Task: estimate the HSE06 on r²SCAN geometries result for an extra Al atom in amorphous Sc2O3 (charge +3, Fermi level at mid-gap, mean over cells' lowest sites) (remark: not checked against measurements; a learned potential made the glass; the glass settled further in some cells).
Answer: solution energy (against a free Al atom) -8.05 eV

Task: estimate the r²SCAN result for the point defect Rh_{Si} in titanium disilicide (TiSi2) (Fddd) (lattice parameters ordered a < b < c) (remark: not checked against measurements).
Answer: formation energy relative to that of Rh's most stable site (extreme Ti-rich limit, where a native defect costs no energy) 0.00 eV, formation energy relative to that of Rh's most stable site (extreme Si-rich limit, where a native defect costs no energy) 4.98 eV and formation energy relative to that of Rh's most stable site (chemical potentials midway between their two extremes) 2.24 eV

Q: What does r²SCAN+rVV10 give for H2S(ads) on TiN(111) with NH termination, one NH on every next nitrogen lattice site (adsorbed as the whole molecule, 1.08 per square nanometre) (remark: an idealized termination)?
A: The net Bader charge on the adsorbate is -0.01 e and the work function change on adsorption is 0.46 eV.

Task: estimate the B2GP-PLYP-D3(BJ)//ωB97X-D3(BJ) result for the gas-phase dissociation TiCl2(OEt) → TiCl2 + OEt (remark: not checked against measurements; a structure keeps a stray imaginary mode).
Answer: bond dissociation energy at 0 K 4.63 eV

Task: estimate the r²SCAN+rVV10 result for the band of the C-H stretch of CH2 bonded to C and N (the higher in wavenumber of 2 such; one mode per cell) at the reacting site after the step O-H* + Hf(NEtMe)4 → O-Hf(NEtMe)3* + HNEtMe on (OH + H)/Si(100)-(2×1) with one pair on every dimer and all pairs oriented alike along the row (in-plane cell area of 1.2 nm²) (remark: the product may have lower forms).
Answer: harmonic wavenumber 3023 cm-1, anharmonic wavenumber (Morse estimate) 2885 cm-1 and harmonic wavenumber with D in place of H 2236 cm-1

Task: estimate the r²SCAN+rVV10 result for a free-standing (-111) slab of monoclinic (P21/c) Hf0.5Zr0.5O2 with 5 cation layers (Hf and Zr occupying alternate planes, 2×1 surface unit cell, adsorbate-free) (remark: not checked against measurements).
Answer: effective coordination number in cation layer 1 (counted from the surface, mean of both faces) 5.8, effective coordination number in cation layer 2 (counted from the surface, mean of both faces) 6.8 and effective coordination number in cation layer 3 (counted from the surface, mean of both faces) 6.7

Task: estimate the PBE0-D3(BJ) result for gaseous AlH2F.
Answer: Al-F distance (centre to ligand) 1.65 Å, Al-H distance (centre to ligand) 1.574 Å, intrinsic atomic orbital charge on the central Al 1.11 e and Bader charge on the central Al 2.33 e

Q: What does HSE06 on r²SCAN geometries give for an O atom (bonded to 1 In, 1 Ga and 1 Zn at 1.82 to 2.03 Å) in a-In–Ga–Zn–O with cation ratio In:Ga:Zn = 1:1:2 (defect-free quenched configuration #2) (remark: such values missed their lab check; a learned potential made the glass)?
A: The quadrupole coupling C_Q of ¹⁷O is 4.89 MHz.

Task: estimate the LAK on r²SCAN geometries result for a Ga atom (bonded to 4 O; 3.94 Å from the defect) at an O vacancy holding two H (charge +2; as one H on metal and a hydroxyl; the missing O was bonded to 4 Ga; nearest metals Ga at 1.8 Å, Ga at 2.0 Å, Ga at 2.2 Å, Ga at 2.2 Å and Ga at 3.3 Å) in indium gallium oxide (amorphous, 1 In per 2 Ga) (remark: such values missed their lab check; a learned potential made the glass).
Answer: quadrupole coupling C_Q of ⁷¹Ga -15.6 MHz

Task: estimate the DFT-LDA result for anatase TiO2 co-doped with 1 Gd and 1 Ta on Ti sites per 8 formula units (most stable configuration found, fully relaxed cell, P1 symmetry, ideal anatase axes with a ≤ b) (remark: not checked against measurements).
Answer: lattice constant a 3.746 Å, lattice constant b 3.791 Å, lattice constant c 10.131 Å, volume per formula unit 35.96 Å³ and largest deviation of a cell angle from 90° 1.0 degrees

Q: What does r²SCAN give for an O atom (bonded to 3 Ga and 1 Zn; to 2 Ga and 1 Zn without the defect; 3.66 Å from the defect) at interstitial H (charge -1; as a hydroxyl; nearest metals Zn at 2.3 Å, In at 2.5 Å, In at 2.6 Å, In at 2.7 Å and In at 2.9 Å) in melt-quenched amorphous InGaZnO4 (quench rate 270 K/ps) (remark: such values missed their lab check; a learned potential made the glass; metals trap two of the electrons, and in HSE06 such forms are almost never as stable as charge +1)?
A: The quadrupole coupling C_Q of ¹⁷O is 2.57 MHz and the field-gradient asymmetry η is 0.69.

Q: What does HSE06 on r²SCAN geometries give for a Ga atom (bonded to 4 O; 3.59 Å from the defect) at interstitial H (charge -1; as a hydroxyl; nearest metals Zn at 2.3 Å, Zn at 2.4 Å, Ga at 2.5 Å, Ga at 2.6 Å and In at 2.6 Å) in amorphous In-Ga-Zn oxide (In:Ga:Zn = 3:1:1) (remark: such values missed their lab check; a learned potential made the glass; it may ionize in a larger cell; metals trap two of the electrons, and in HSE06 such forms are almost never as stable as charge +1)?
A: The quadrupole coupling C_Q of ⁷¹Ga is -23.7 MHz.